DFT results

Within r2SCAN on r2SCAN+rVV10 geometries, an O atom (in O4Ru; bonded to Ru, and to Si and Ti of the surface; one of 4 alike) of reacted RuO4 (split into O3Ru (on Si and Ti) and O (on Si and Ti)) on bare C54-TiSi2(001) (coverage 0.64 per nm²) (remark: the thin slab distorts; the surface is metastable, as it has a lower form; other products may be lower) is found to have a ground-state Bader charge of O of -1.35 e, an atoms-in-molecules (AIM) charge on O with the core vacancy present and its charge counted of -0.88 e, a number of electrons gained by the adsorbate on core-hole formation from Bader analysis, which overestimates the charge transfer of 0.60 and an initial-state O 1s CLS range over like atoms (max − min) of 0.21 eV.

the aqueous oxidation of the Si-Si bond of Si(SiH3)(OH)2-SiH3 (a cluster model of silicon) by H2O2 with NH3 (3 further explicit waters, etchant at 1 mol/L, its parts already together, multistep oxidation) was studied in ωB97M-V/C-PCM//B3LYP-D4 (remark: this method missed its lab check; the change with temperature is unreliable), where its lg(k/s⁻¹) per bond from Eyring theory at 80 °C and c(preassociated etchant) = 1 mol/L equals 3.1.

Within r2SCAN, an O atom (neighbours Zn at 2.05 Å (which has 4 O), In at 2.30 Å (5 O), In at 2.33 Å (5 O); H at 0.972 Å; 0.97 Å from the defect) at an O vacancy holding two H (charge +1; as one H on metal and a hydroxyl; the missing O was bonded to 2 In and 1 Ga; nearest metals Ga at 1.9 Å, In at 2.4 Å, In at 2.5 Å, Zn at 3.2 Å and Zn at 3.7 Å) in amorphous indium gallium zinc oxide with an atomic ratio of In:Ga:Zn = 5:1:6 (remark: not checked against measurements; a learned potential made the glass; this form is never the stable one in HSE06) is found to have a ¹⁷O a_iso of -36.5 MHz, a ¹⁷O hyperfine coupling A_xx (smallest-magnitude principal value) of -28.1 MHz, a principal ¹⁷O hyperfine coupling constant of intermediate magnitude of -28.4 MHz and a largest-magnitude principal component of the oxygen-17 hyperfine interaction of -53.2 MHz.

A Ga atom (bonded to 4 O; 2.79 Å from the defect) at interstitial H (charge -1; as a hydroxyl; nearest metals Zn at 2.4 Å, In at 2.7 Å, In at 2.8 Å, Ga at 2.8 Å and Ga at 3.0 Å) in amorphous indium gallium zinc oxide with an atomic ratio of In:Ga:Zn = 1:3:2 was studied in r2SCAN (remark: not checked against measurements; a learned potential made the glass; it may ionize in a larger cell; metals trap two of the electrons, and in HSE06 such forms are almost never as stable as charge +1; without the cell's charged background, about 0.2 eV higher per unit of positive charge; with the core hole its sign may differ), where its Ga 1s XPS binding energy shift (initial-state approximation) referenced to the mean of all Ga sites in the defect-free film equals 0.39 eV and its initial-state contribution to the Ga 1s binding energy shift, referenced to the same atom with no defect present equals -0.03 eV.

Within B3LYP-D4/C-PCM with no outer waters, [Hf(C2H4NO2)(OH)4]- in aqueous media (distorted octahedral, singlet, ligand bound by 1 amine N and 1 carboxyl O; ligand, in any protonation state: glycinate) is found to have a bond distance between the hafnium centre and the carboxyl O donor atom of 2.223 angstrom, a Hf–N(amine) bond length of 2.428 angstrom, a length of the shortest Hf–OH bond of 2.039 angstrom and a maximum Hf–OH bond distance of 2.065 angstrom.

gaseous AlCl2(PH3) (name: dichloro(phosphine)aluminium) was studied in binary-encounter-Bethe (BEB) theory on Hartree-Fock orbitals with an ωB97M-V threshold (remark: not checked against measurements), where its Maxwellian-averaged ionization rate coefficient at an electron temperature of 2 eV equals 7.8e-16 m³/s, its Maxwellian-averaged ionization rate coefficient at an electron temperature of 3 eV equals 4.6e-15 m³/s, its Maxwellian-averaged ionization rate coefficient at an electron temperature of 5 eV equals 2.4e-14 m³/s and its Maxwellian-averaged ionization rate coefficient at an electron temperature of 10 eV equals 1.1e-13 m³/s.

the reaction SiI3* → SiI2* + I* on Ni-terminated δ-Ni2Si(100) (axes b < a < c) was studied in harmonic transition-state theory on RPBE//rev-vdW-DF2 (remark: no saddle was found on the path), where its decadic logarithm of the forward rate coefficient in s⁻¹ at 200 °C equals 13.0, its decadic logarithm of the forward rate coefficient in s⁻¹ at 300 °C equals 13.1 and its decadic logarithm of the forward rate coefficient in s⁻¹ at 400 °C equals 13.1.

NH3* + O* -> NH2* + OH* on Cu (111) was studied in harmonic transition-state theory on optB88-vdW//rev-vdW-DF2 (remark: the same calculation in rev-vdW-DF2 missed its lab check on barriers), where its log10(k_rev/s⁻¹) at 300 °C, per site at unit coverages equals 9.6.

Within PBEsol, a (110)-stacked superlattice of perovskite-structured SrTiO3 and BaTiO3 (1 and 3 cation planes in turn, stress-free, space group Pm, pseudocubic axes a ≤ b) (remark: the same calculation in r2SCAN+rVV10 missed its lab check; the cell is polar, so this may be a frozen ferroelectric's response; omits the quantum motion that keeps real SrTiO3 non-polar) is found to have a soft phonon frequency for polarization along a of 153 cm^-1, a b-axis soft-mode frequency of 153 cm^-1, a soft TO mode frequency for E ∥ c of 145 cm^-1, a Δε_soft/ε_ion along a of 0.22, a soft-mode dielectric strength normalised to the sum over all polar phonons (E ∥ b) of 0.22 and a relative contribution of the soft mode to the lattice dielectric constant along c of 0.52.

The reaction Mo(NMe2)4 → Mo(NMe2)3* + NMe2* (Mo(NMe2)4 = tetrakis(dimethylamido)molybdenum) on TiN (100), bare (1.16 nm² cell, gas at 10 Pa) was studied in transition-state theory on rev-vdW-DF2//r2SCAN+rVV10 (remark: this method missed its lab check on sticking probabilities; a higher saddle may lie on the way; a structure isn't fully relaxed; crowded by its periodic images; the path was followed in a higher electronic state; the product can fall back, so it assumes a further step that takes 1 s; with estimated vibrations), where its log10 of the site-normalized net reaction rate in s⁻¹ at 150 °C, with competing channels neglected equals 0.7, its log10 of the site-normalized net reaction rate in s⁻¹ at 250 °C, with competing channels neglected equals 0.3, its log10 of the site-normalized net reaction rate in s⁻¹ at 350 °C, with competing channels neglected equals 0.0 and its log10 of the site-normalized net reaction rate in s⁻¹ at 450 °C, with competing channels neglected equals -1.6.

gaseous MgCpEt was studied in PBE0-D3(BJ), where its shortest Mg–C bond distance between the central atom and a ligand equals 2.092 angstrom, its largest Mg-C separation between central Mg and a ligand C equals 2.326 angstrom, its intrinsic atomic orbital charge on the central Mg equals 1.53 e and its net Bader charge on the Mg center equals 1.60 e.

[1-210](10-12) STGB of hcp Hf was studied in RPBE (remark: not checked against measurements), where its work of separation (W_sep) equals 3.19 J m⁻².

Within r2SCAN+rVV10, H2S on AlN(10-10) with every top Al capped by one NH2 and every top N capped by one H (coverage 1.08 per nm², intact) (remark: at best metastable, as a reacted form is lower in r2SCAN+rVV10) is found to have a S-H(ads)···N hydrogen bond length (shortest, H···N) of 2.10 angstrom and a largest S-H bond length change upon adsorption of 0.025 angstrom.

interstitial boron at the (210)[001] Σ5 symmetric tilt grain boundary of fluorite NiSi2 (most stable site, one solute atom per 1.30 nm²) was studied in r2SCAN, where its closest B-Si separation at the solute atom equals 1.98 angstrom, its closest B-Ni separation at the solute atom equals 2.09 angstrom, its Q_Bader(B solute) equals -2.53 e and its Voronoi atomic volume of segregated B equals 10.1 Å³.

Within r2SCAN ΔSCF, an O atom (neighbours Ga at 1.95 Å (which has 5 O), In at 2.10 Å (6 O), In at 2.11 Å (6 O); 3.62 Å from the defect) at an O vacancy (charge 0; the missing O was bonded to 2 In and 1 Ga; nearest metals Ga at 1.6 Å, In at 1.9 Å, In at 2.4 Å, Ga at 3.0 Å and Ga at 3.4 Å) in amorphous In-Ga oxide (In:Ga = 1:2) (remark: not checked against measurements; a learned potential made the glass) is found to have a XPS chemical shift ΔE_b of the O 1s level relative to its mean in the defect-free film of -1.09 eV.

Within PBE0-D3(BJ)//ωB97X-D3(BJ), the gas-phase dissociative ionization e⁻ + NEtMe2 → (CH3)2NCHCH3⁺ + H + 2 e⁻ (parent molecule: ethyldimethylamine) is found to have a 0 K thermochemical limit for the reaction of 8.85 eV.

Within r2SCAN-D4/SMD//B3LYP-D4 with 12 explicit outer waters, the aqueous equilibrium [Mo(H2O)6]³⁺ + H2PO4⁻ ⇌ [Mo(H2PO4)(H2O)5]²⁺ + H2O (ligand, in any protonation state: phosphate) (remark: the same calculation in ωB97M-V/SMD missed its lab check; the method's mean absolute error on like measurements is 1.9 log units) is found to have a log₁₀ K_bind (25 °C) of 2.8.

Within r2SCAN+rVV10//rev-vdW-DF2, the (110) facet of NiAl, Al/Ni-terminated, with adsorbed CH3C (0.94 nm² cell) (remark: not checked against measurements) is found to have a mean reaction energy per adsorbate for forming the adlayer from CH4(g) and H2(g), at 7.5 nm⁻² of 2.37 eV, a mean reaction energy per adsorbate for forming the adlayer from CH4(g) and H2(g), at 8.5 nm⁻² of 2.39 eV and a mean reaction energy per adsorbate for forming the adlayer from CH4(g) and H2(g), at 9.6 nm⁻² of 2.71 eV.

Within HSE06 on r2SCAN+rVV10 geometries, layered hexagonal (held flat) GaN with Sc on 16.7% of the cation sites (clamped to the wurtzite phase's (0001) plane at +1% biaxial strain, one quasi-random Ga40Sc8N48 cell) (remark: not checked against measurements) is found to have an energy above the wurtzite film of 402.9 meV per formula unit.

Ba incorporated on the Hf sublattice in monoclinic hafnium oxide (net spin 1 μB at charge -1 and 0 μB at charge -2) was studied in HISS + one-dimensional multiphonon theory with HSE06 coupling (remark: one charge is never the lowest (negative U); the host also self-traps holes; from an extrapolated curve; other routes probably dominate; near or past the s-wave limit, so it only shows fast capture; depends on where the coupling is taken; such values missed their lab check badly, and real capture can be far faster), where its hole-capture cross section of the -2 charge state at 300 K, direct multiphonon process equals 1.4e-15 cm².

Within HSE06 on r2SCAN geometries, an In atom (bonded to 7 O; to 6 O without the defect; 2.88 Å from the defect) at interstitial H (charge -1; as a hydroxyl; nearest metals In at 2.4 Å, In at 2.5 Å, In at 2.8 Å, In at 2.9 Å and In at 2.9 Å) in amorphous indium gallium zinc oxide with an atomic ratio of In:Ga:Zn = 4:1:1 (remark: such values missed their lab check, which had only other elements; a learned potential made the glass; it may ionize in a larger cell; metals trap two of the electrons, and in HSE06 such forms are almost never as stable as charge +1; includes a lasting rearrangement of the glass) is found to have a quadrupole coupling constant C_Q of ¹¹⁵In of 213 MHz.

Within r2SCAN, interstitial F in amorphous In-Ga-Zn oxide (In:Ga:Zn = 3:1:2) (charge -1, as a fluoride ion, with F bonded to Zn at 1.93 Å, Zn at 2.09 Å, Zn at 2.16 Å) (remark: a learned potential made the glass) is found to have a highest harmonic wavenumber of the defect with the host atoms frozen of 390 cm^-1 and a QTAIM charge of that F atom of -0.78 e.

Within HSE06, Si-doped t-Hf0.5Zr0.5O2 (P42/nmc, 18.8% Si on cation sites) (stress-free, one quasi-random Hf13Zr13Si6O64 cell) (remark: not checked against measurements; the tetragonal cell is distorted, and is tetragonal only on average; the cell is held, and may deform if free) is found to have an average high-frequency dielectric constant ε_∞ of 4.28.

the gas-phase dissociative electron attachment e⁻ + Mo(O)Me → MoO + CH3⁻ was studied in B2GP-PLYP-D3(BJ)//ωB97X-D3(BJ) (remark: not checked against measurements), where its 0 K thermochemical limit for the reaction equals 2.93 eV.

The reaction O-H* + HfCp2Cl2 → O-Hf(C5H5)2Cl* + HCl (HfCp2Cl2 = dichlorobis(cyclopentadienyl)hafnium) at a full inhibitor layer of bis(dimethylamino)dimethylsilane (bound by SiMe2(NMe2)2 + H* → SiC4H12N* + C2H7N; 2.1 per nm²) on amorphous SiO2 with 4.1 OH/nm² (1.45 nm² cell) was studied in rev-vdW-DF2//r2SCAN+rVV10 (remark: not checked against measurements; an unconfirmed saddle; one patch of a glass that a learned potential made; the slab has a lower form), where its transition-state energy relative to the separated reactants equals 1.07 eV, its activation barrier relative to the adsorbed state equals 1.88 eV and its E_TS(inhibited) − E_TS(uninhibited), each at its best site equals 1.36 eV.

Within PBE0-D3(BJ)/SMD//B3LYP-D4 with no outer waters, the aqueous equilibrium [MoOF5(OH)]²⁻ + HF ⇌ [MoOF6]²⁻ + H2O (remark: not checked against measurements, and ωB97M-V/SMD's mean absolute error on binding constants is 8.1 log units) is found to have a decimal logarithm of the equilibrium constant K at 25 °C of 6.2.

F interstitial segregant at the (103)[010] symmetrical tilt grain boundary in C11b-type MoSi2 (one solute atom per 0.99 nm²) was studied in PBEsol (remark: not checked against measurements), where its ΔE_seg for the preferred segregation site, vs an interstitial site in bulk MoSi2 (<0 = bound) equals -1.62 eV.

Within PBEsol on HSE06 geometries, a substitutional C atom adjacent to a substitutional Sb atom in silicon (Si) (charge 0, spin 1/2, about C3v symmetry, nucleus: Si with 4 Si at 2.35 to 2.37 Å, 5.63 Å from the atom with the most spin, mean of 3 alike) (remark: the isotropic part lacks core polarization) is found to have an isotropic ²⁹Si hyperfine parameter A_iso of -25.0 MHz and an axial component b of the ²⁹Si hyperfine tensor (A∥ = a + 2b) of -0.67 MHz.

the abstraction reaction ScBr3 + H → ScBr2 + HBr in the gas phase was studied in PW6B95-D3(BJ)//ωB97X-D3(BJ) (remark: the same calculation in ωB97M-V missed its lab check on activation energies; the saddle lies below the separated products), where its enthalpic barrier at 298 K from infinitely separated reactants along the doublet reaction path equals 6.0 kJ/mol.

A Zn atom (bonded to 4 O at 1.94 to 2.00 Å) in Ga-Zn-O in the amorphous phase (Ga:Zn at. ratio 1:2) (defect-free, quenched sample 2) was studied in r2SCAN (remark: such values missed their lab check; a learned potential made the glass), where its ⁶⁷Zn quadrupole coupling C_Q (eQV_zz/h) equals 13.1 MHz and its electric field gradient asymmetry parameter equals 0.64.

Within ωB97M(2)//PBE0-D3(BJ), the gas-phase reaction Ti(CF3)(OMe)3 → Ti(CF3)(OMe)2 + OMe (remark: not checked against measurements; a species has a lower, rearranged form) is found to have a bond dissociation enthalpy at 298 K of 407.5 kJ/mol.

Within r2SCAN, an In atom (bonded to 5 O; 3.86 Å from the defect) at an O vacancy (charge +2; the missing O was bonded to 4 In; nearest metals In at 2.4 Å, In at 2.5 Å, In at 2.6 Å, In at 3.1 Å and In at 3.2 Å) in In-Ga-O in the amorphous phase (In:Ga at. ratio 3:1) (remark: not checked against measurements; a learned potential made the glass; includes a lasting rearrangement of the glass; without the cell's charged background, about 0.2 eV higher per unit of positive charge; with the core hole its sign may differ) is found to have an In 1s XPS binding energy shift (initial-state approximation) referenced to the mean of all In sites in the defect-free film of -0.07 eV and an initial-state contribution to the In 1s binding energy shift, referenced to the same atom with no defect present of -0.25 eV.